Calculated properties

| crystal | space group | measured | method | result |
|---|---|---|---|---|
| MgZrNi<sub>4</sub> | F-43m, cubic | - | r²SCAN | ρ 7.39 g/cm^3; signed distance to the hull of all other phases (positive above) -36 meV/atom; energy of cohesion 4.72 eV/atom; electronic density of states at the Fermi level N(E<sub>F</sub>) 0.49 per eV per atom |
| GeTe | Pnma, orthorhombic | GeTe (rhombohedral, low-temperature, R3m): density 6.2 g/cm³ (experimental density) | r²SCAN+D4 | ρ 5.79 g/cm^3; signed distance to the hull of all other phases (positive above) 47 meV/atom |
| CaHfO<sub>3</sub> | Cmcm, orthorhombic | - | r²SCAN | ρ 7.12 g/cm^3; signed distance to the hull of all other phases (positive above) 65 meV/atom; energy of cohesion 6.98 eV/atom |
| Cu<sub>4</sub>Au<sub>2</sub>Be<sub>2</sub>Te<sub>3</sub> | P-4m2, tetragonal | - | r²SCAN | ρ 8.45 g/cm^3; signed distance to the hull of all other phases (positive above) 149 meV/atom; energy of cohesion 3.41 eV/atom; electronic density of states at the Fermi level N(E<sub>F</sub>) 0.26 per eV per atom |
| HgI<sub>2</sub>Cl | P1, triclinic | - | rev-vdW-DF2 | ρ 5.59 g/cm^3; signed distance to the hull of all other phases (positive above) 26 meV/atom |
| RbBiMo<sub>2</sub>O<sub>8</sub> | P-3m1, trigonal | - | r²SCAN | ρ 4.14 g/cm^3; signed distance to the hull of all other phases (positive above) 38 meV/atom; energy of cohesion 5.10 eV/atom |
| NaGaSb<sub>4</sub> | Pc, monoclinic | - | r²SCAN+rVV10 | ρ 5.34 g/cm^3; energy of cohesion 2.67 eV/atom |
| CdSiN2 | Pna21 | - | r²SCAN+rVV10 | ρ 5.94 g/cm^3; energy of cohesion 4.73 eV/atom |
| Li<sub>2</sub>PdCuH<sub>6</sub> | Fm-3m, cubic | - | PBEsol | ρ 4.00 g/cm^3; signed distance to the hull of all other phases (positive above) 29 meV/atom; electronic density of states at the Fermi level N(E<sub>F</sub>) 0.13 per eV per atom |
| CaYMgSi2 | Pnma | - | r²SCAN | ρ 3.09 g/cm^3; signed distance to the hull of all other phases (positive above) 61 meV/atom; energy of cohesion 4.06 eV/atom; electronic density of states at the Fermi level N(E<sub>F</sub>) 0.36 per eV per atom |
| MgAl<sub>4</sub>S<sub>7</sub> | F-43m, cubic | - | r²SCAN | ρ 2.10 g/cm^3; signed distance to the hull of all other phases (positive above) 71 meV/atom; energy of cohesion 4.33 eV/atom |
| FeCo<sub>3</sub>Ni<sub>2</sub> | P-62m, hexagonal | - | r²SCAN | ρ 9.00 g/cm^3; signed distance to the hull of all other phases (positive above) 77 meV/atom; energy of cohesion 4.68 eV/atom; electronic density of states at the Fermi level N(E<sub>F</sub>) 0.79 per eV per atom |
| Hf<sub>4</sub>InGaC<sub>2</sub> | P-6m2, hexagonal | - | PBEsol | ρ 11.56 g/cm^3; signed distance to the hull of all other phases (positive above) 8 meV/atom; electronic density of states at the Fermi level N(E<sub>F</sub>) 0.26 per eV per atom |
| Sr<sub>2</sub>ReC<sub>2</sub> | Pnma, orthorhombic | - | PBEsol | ρ 6.31 g/cm^3; electronic density of states at the Fermi level N(E<sub>F</sub>) 0.24 per eV per atom |
| M′-type SmTaO<sub>4</sub> | - | SmTaO4 (C2/c): density 8.55 g/cm³ (X-ray diffraction) | r²SCAN | ρ 8.50 g/cm^3; signed distance to the hull of all other phases (positive above) -67 meV/atom |
| YBiZrO5 | R3m | - | r²SCAN+rVV10 | ρ 7.46 g/cm^3; signed distance to the hull of all other phases (positive above) 104 meV/atom; energy of cohesion 6.36 eV/atom |
| Ca3S2F4 | Pmc21 | - | r²SCAN | ρ 2.92 g/cm^3; energy of cohesion 5.02 eV/atom |
| BeMo2O4 | Ima2 | - | r²SCAN+U | ρ 6.18 g/cm^3; signed distance to the hull of all other phases (positive above) 115 meV/atom |
| TiMoS<sub>4</sub> | P-3m1, trigonal | - | rev-vdW-DF2 | ρ 4.15 g/cm^3; signed distance to the hull of all other phases (positive above) 27 meV/atom; electronic density of states at the Fermi level N(E<sub>F</sub>) 0.14 per eV per atom |
| Y2AlTeSeBr3Cl2 | P-1 | - | r²SCAN | ρ 3.50 g/cm^3; signed distance to the hull of all other phases (positive above) 27 meV/atom; energy of cohesion 4.22 eV/atom |
| Pr<sub>3</sub>Ge<sub>2</sub>Br | P-3m1, trigonal | - | r²SCAN+rVV10 | ρ 6.10 g/cm^3; signed distance to the hull of all other phases (positive above) 39 meV/atom; electronic density of states at the Fermi level N(E<sub>F</sub>) 0.16 per eV per atom |
| Hf<sub>5</sub>MoAl<sub>2</sub> | R-3m, rhombohedral | - | r²SCAN | ρ 11.11 g/cm^3; signed distance to the hull of all other phases (positive above) 141 meV/atom; energy of cohesion 5.73 eV/atom; electronic density of states at the Fermi level N(E<sub>F</sub>) 0.75 per eV per atom |
| O1-NiO2 | P-3m1 | - | r²SCAN+rVV10 | ρ 5.22 g/cm^3; energy of cohesion 4.46 eV/atom |
| Tm<sub>3</sub>O<sub>4</sub>F | C2/m, monoclinic | - | r²SCAN | ρ 9.66 g/cm^3 |
| Cs2Nd2(SeO3)(TeO3)I4 | Pm | - | HSE06 | ρ 4.37 g/cm^3; signed distance to the hull of all other phases (positive above) 22 meV/atom |
| Nb<sub>2</sub>V<sub>2</sub>C<sub>3</sub> | C2/m, monoclinic | - | r²SCAN | ρ 6.73 g/cm^3; signed distance to the hull of all other phases (positive above) 6 meV/atom; energy of cohesion 7.09 eV/atom; electronic density of states at the Fermi level N(E<sub>F</sub>) 0.50 per eV per atom |
| BaAl<sub>2</sub>Sb<sub>4</sub> | C2/m, monoclinic | - | r²SCAN+rVV10 | ρ 4.78 g/cm^3; signed distance to the hull of all other phases (positive above) 110 meV/atom; energy of cohesion 3.40 eV/atom |
| Ni<sub>2</sub>RhIr<sub>2</sub> | C2/m, monoclinic | - | r²SCAN | ρ 15.78 g/cm^3; signed distance to the hull of all other phases (positive above) 40 meV/atom; energy of cohesion 5.78 eV/atom; electronic density of states at the Fermi level N(E<sub>F</sub>) 1.18 per eV per atom |
| La2Si2P5H | P21 | - | r²SCAN | ρ 3.95 g/cm^3; signed distance to the hull of all other phases (positive above) -1 meV/atom; energy of cohesion 4.49 eV/atom |
| HfCdAl38Sb40 | P-42m | - | r²SCAN+rVV10 | ρ 4.36 g/cm^3; energy of cohesion 3.48 eV/atom; electronic density of states at the Fermi level N(E<sub>F</sub>) 0.107 per eV per atom |
| Sc<sub>2</sub>C | P-3m1, trigonal | - | HSE06+D3 | ρ 3.29 g/cm^3; signed distance to the hull of all other phases (positive above) 61 meV/atom |
| BaNiH<sub>3</sub> | Pm-3m, cubic | - | r²SCAN | ρ 5.83 g/cm^3; signed distance to the hull of all other phases (positive above) 96 meV/atom; energy of cohesion 3.10 eV/atom; electronic density of states at the Fermi level N(E<sub>F</sub>) 0.26 per eV per atom |